HSEsol predicts that the As–vacancy pair (E center) in Si (minimum-energy configuration at every charge state) has an Ω_rel at q = 0 of -16.9 Å^3, a (dE_f/dε_∥)_min over orientations, (001) biaxial strain, tension positive, q = 0 of 74 meV/%, a (dE_f/dε_∥)_max over orientations, (001) biaxial strain, tension positive, q = 0 of 245 meV/%, a strain derivative of the defect formation energy for uniaxial stress along [110] (tensile strain positive), charge state 0, minimum over defect orientations of 4 meV/% and a maximum ∂E_form/∂ε over orientations, uniaxial tension along [110] with lateral relaxation, charge state 0 of 224 meV/%.
DFT-HSE06 predicts that a Pt interstitial defect in GaN (at the lowest point of the migration energy curve) (remark: not checked against measurements) has an Ω_rel at q = 0 of 22.5 Å^3.
RPBE gives Ti-site Nb in C54 TiSi2 (Fddd) (remark: not checked against measurements) a relaxation volume ΔV_rel of 1.4 Å^3, a slope of the defect formation energy versus biaxial strain in the (001) plane (tensile positive) of -23 meV/% and a dE_f/dε (uniaxial stress ∥ [100], tensile ε > 0) of -13 meV/%.
DFT-HSE06 gives N at a substitutional site in C (Fd-3m) (minimum-energy configuration at every charge state) an Ω_rel at q = 0 of 1.5 Å^3, a slope of the defect formation energy versus biaxial strain in the (001) plane (tensile positive) for charge state 0 of -78 meV/%, a strain derivative of the defect formation energy for uniaxial stress along [110] (tensile strain positive), charge state 0, minimum over defect orientations of -119 meV/% and a maximum ∂E_form/∂ε over orientations, uniaxial tension along [110] with lateral relaxation, charge state 0 of 41 meV/%.
DFT-r2SCAN gives interstitial Cl in wurtzite AlN (P63mc) (in the lowest form on its migration path) (remark: not checked against measurements) a relaxation volume in charge state +1 with the Fermi level at the valence band maximum of 17.0 Å^3 and a relaxation volume ΔV_rel of the +1 charge state, Fermi energy at the conduction band edge of 23.8 Å^3.
DFT-HSE06 gives Os on Si's site in zinc-blende SiGe (F-43m) (an ordered alloy, in its lowest form at each charge) (remark: the same atoms are lower as another defect; not checked against measurements) an Ω_rel at q = 0 of 0.1 Å^3, a slope of the defect formation energy versus biaxial strain in the (001) plane (tensile positive) for charge state 0 of -1 meV/% and a strain derivative of the defect formation energy under uniaxial tension along [110], charge state 0 of 0 meV/%.
DFT-r2SCAN gives a B interstitial defect in β-Si3N4 (at the lowest point of the migration energy curve) (remark: not checked against measurements) a relaxation volume in charge state +1 with the Fermi level at the valence band maximum of 6.7 Å^3 and a relaxation volume ΔV_rel of the +1 charge state, Fermi energy at the conduction band edge of 9.0 Å^3.
DFT-r2SCAN predicts that Si-site Pd in CoSi2 (Fm-3m) has a defect relaxation volume (192-site supercell) of 5.3 Å^3, a nearest defect atom–Co distance of 2.37 angstrom and a Bader charge of the Pd defect atom of -0.34 e.
DFT-HSE06 gives a pair made of In-site Ti and the In vacancy in InP (at the lowest point of the migration energy curve) (remark: the same calculation in r2SCAN missed its lab check) a relaxation volume in charge state -2 with the Fermi level at the valence band maximum of -24.4 Å^3 and a relaxation volume ΔV_rel of the -2 charge state, Fermi energy at the conduction band edge of -52.8 Å^3.
DFT-r2SCAN predicts that N substituting for Si in an off-center position in Ru2Si (Pnma) has a defect relaxation volume (192-site supercell) of -1.5 Å^3, a nearest defect atom–Ru distance of 1.95 angstrom, an off-center displacement of the N defect atom of 0.95 angstrom and a Bader charge of the N defect atom of -0.98 e.
DFT-HSE06 gives a Mn interstitial defect in rutile GeO2 (at the lowest point of the migration energy curve) (remark: not checked against measurements) a relaxation volume in charge state +3 with the Fermi level at the valence band maximum of 20.3 Å^3 and a relaxation volume ΔV_rel of the +3 charge state, Fermi energy at the conduction band edge of 45.6 Å^3.
DFT-r2SCAN predicts that H trapped at a vacancy in W (Im-3m) (H next to 5 W) (remark: rough, from a coarse k-mesh) has a relaxation volume ΔV_rel of -4.6 Å^3.
DD-r2SCAN gives a pair made of O-site F and O-site N in ZnO (minimum-energy configuration at every charge state) (remark: not checked against measurements) an Ω_rel at q = 0 of 5.0 Å^3, a slope of the defect formation energy versus biaxial strain in the (001) plane (tensile positive) for charge state 0 of -57 meV/%, a strain derivative of the defect formation energy for uniaxial stress along [100] (tensile strain positive), charge state 0, minimum over defect orientations of -17 meV/% and a maximum ∂E_form/∂ε over orientations, uniaxial tension along [100] with lateral relaxation, charge state 0 of -13 meV/%.
DFT-PBEsol gives a Be interstitial defect in α-quartz SiO2 (at the lowest point of the migration energy curve) (remark: not checked against measurements) a relaxation volume in charge state +2 with the Fermi level at the valence band maximum of -3.1 Å^3 and a relaxation volume ΔV_rel of the +2 charge state, Fermi energy at the conduction band edge of 21.9 Å^3.
DFT-HSE06 predicts that Ta on Al's site in α-Al2O3 (R-3c) (in its lowest form at each charge) (remark: not checked against measurements) has a relaxation volume in charge state +2 with the Fermi level at the valence band maximum of 9.9 Å^3, a relaxation volume ΔV_rel of the +2 charge state, Fermi energy at the conduction band edge of 26.3 Å^3, a dΔE_f/dε for (001) in-plane biaxial strain (positive in tension), q = +2, εF = 0 at the VBM of -84 meV/% and a slope of defect formation energy vs. tensile strain, uniaxial stress along [100], charge +2, Fermi level at the valence band edge of -29 meV/%.
DFT-r2SCAN predicts that a Co interstitial defect in hexagonal La2O3 (at the lowest point of the migration energy curve) (remark: a rival form or path lies close; not checked against measurements) has an Ω_rel at q = 0 of 20.8 Å^3.